DFT results

With r2SCAN, we obtain for orthorhombic Lu₂AlSi₂ (Immm, no. 71) an EPC constant λ of 0.378 and an electron mean free path at room temperature of 8.146 nm. Calculations on monoclinic Cs₂GaScO₄ (P2/m, no. 10) with HSE06 yield a CBM effective mass of 0.43 m0. With SCAN, we obtain for CaMg3Sb2N6 (P1) a calculated lowest direct bandgap of 1.870 eV. Calculations on InGa2Al2As5 (Cm) with PET-OMat-S (machine-learned potential) yield a formation energy from the elements of -0.36 eV atom⁻¹. Calculations on triclinic Tl₂In₂Br₅Cl (P1, no. 1) with PBEsol yield a GH of 4.34 GPa, an E_Hill of 12.02 GPa, a maximum zone-centre vibrational frequency of the computational cell of 199.4 cm-1, a mixing energy relative to TlInCl₃ and TlInBr₃ in the R3 structure of -0.132 meV per atom, a Hill-averaged Poisson ratio of 0.384 and a longitudinal wave speed cL in a polycrystal of 2.112 km/s. With rVV10, we obtain for monoclinic bismuth bromide (C2/m, no. 12) ((001)-plane biaxial strain: +0.5%) an elastic strain energy of 0.151 meV per atom and an average of the two in-plane principal stresses (tension taken as positive) of 0.135 GPa. With GW (G0W0@r2SCAN), we obtain for KYSSe (R3m) a calculated lowest direct bandgap of 4.449 eV. With AM05, we obtain for Zr3N2 (R3m) an electronic density of states near the Fermi level (within about 0.2 eV) of 0.743 states/eV per atom. With rev-vdW-DF2, we obtain for cubic HfRuIrAl (F4̄3m, no. 216) (at the lattice parameters of TiRuIrAl) (remark: without LO-TO splitting) a highest-frequency Γ mode without LO–TO splitting of 331 cm-1. Calculations on Hg4ZnS4Te (Imm2) (on the lattice of Cd4ZnS4Te) with r2SCAN yield an average nearest-neighbor distance ⟨dNN⟩ of 2.526 Å and an average Hg-site bond length (4 nearest neighbors) of 2.614 Å. With HSE06, we obtain for AgCu5 (P4/mmm) (-0.75% uniaxial strain along [110]) a V/N of 13.0 Å³ per atom. With HSE06, we obtain for rhombohedral NbW₂C₂ (R3̄m, no. 166) (remark: without LO-TO splitting) a highest-frequency Γ mode without LO–TO splitting of 699 cm-1. With HSE06, we obtain for tetragonal ZrTiTa₂Si₂ (I4mm, no. 107) a calculated energy band gap of 0.00 eV. With LDA, we obtain for Pt3Au5 (R-3m) (remark: doubtful) an electronic density of states near the Fermi level (within about 0.2 eV) of 0.487 states/eV per atom. Calculations on orthorhombic Ba₂Zn₄BiP₃ (C222, no. 21) with r2SCAN yield a V/N of 22.5 Å³ per atom. Calculations on rhombohedral CaReF₆ (R3̄, no. 148) ((112̄0)-plane biaxial strain: -1%) with HSEsol yield a V/N of 17.5 Å³ per atom. Calculations on trigonal W₅AlN₆ (P3m1, no. 156) with PET-OMat-S (machine-learned potential) yield a bulk modulus B of 277 GPa. Calculations on SbTlF6 (R-3) with HSE06 yield a Debye temperature ΘD from the average sound velocity of 102.4 K. With PBEsol, we obtain for NaAlNH (P63mc) a frequency of the lowest Γ-point optical mode (negative values denote imaginary frequencies) of 101.0 cm-1, a direction-averaged optical dielectric constant of 4.038, a long-wavelength refractive index n∞ averaged over polarisation directions of 2.009 and a Δn (ne − no) of 0.033. Calculations on orthorhombic RbIn₂ (Imma, no. 74) with r2SCAN yield a V/N of 34.0 Å³ per atom. With PET-OMat-S (machine-learned potential), we obtain for tetragonal HfNbMn₂ (P4/mmm, no. 123) a formation energy from the elements of -0.17 eV atom⁻¹. Calculations on rhombohedral KRhSe₂ (R3̄m, no. 166) (at the lattice parameters of RbRhSe₂) with HSE06 yield a calculated energy band gap of 1.77 eV. With PBEsol, we obtain for orthorhombic Mg₆La₄CuAg (Fmm2, no. 42) a formation energy from the elements of -0.09 eV atom⁻¹. With r2SCAN, we obtain for orthorhombic ScRhPtAu (Pmmm, no. 47) (remark: without LO-TO splitting) a highest-frequency Γ mode without LO–TO splitting of 228 cm-1. With MACE-MPA-0 (machine-learned potential), we obtain for tetragonal TiMoCN (P4mm, no. 99) a V/N of 10.2 Å³ per atom. With HISS, we obtain for CsRbAu2Te2Se4 (C2) a calculated lowest direct bandgap of 2.309 eV. Calculations on monoclinic gallium(III) telluride (Cc, no. 9) with OFR2 yield a formation energy from the elements of -0.34 eV atom⁻¹. In the lab, Ga2Te3 (α, F-43m) shows a formation enthalpy of -239 kJ/mol. With TM, we obtain for orthorhombic Ca₃SeSi₃ (Cmmm, no. 65) a calculated energy band gap of 0.00 eV. Calculations on SrCa2As2 (P-3m1) (-2.4% biaxial strain in the (0001) plane) with PBEsol yield an elastic strain energy of 7.876 meV per atom and an average of the two in-plane principal stresses (tension taken as positive) of -1.806 GPa. With GW (G0W0@r2SCAN), we obtain for tetragonal KrH₂ (P4₂/mnm, no. 136) a calculated lowest direct bandgap of 13.36 eV. Calculations on orthorhombic WNi₂ (Cmcm, no. 63) with r2SCAN yield a unit-cell edge length a of 7.692 Å, a b-axis lattice constant of 4.477 Å, a c lattice constant of 4.213 Å, a density of 13.79 g/cm^3 and an average nearest-neighbor distance ⟨dNN⟩ of 2.519 Å. With MACE-MPA-0 (machine-learned potential), we obtain for ZnSiPAs (Cc) a GH of 36.82 GPa, an E_Hill of 96.12 GPa, a Hill-averaged Poisson ratio of 0.305, a longitudinal wave speed cL in a polycrystal of 5.746 km/s, a speed of sound (shear waves, polycrystal) of 3.043 km/s and a Debye temperature ΘD from the average sound velocity of 368.1 K.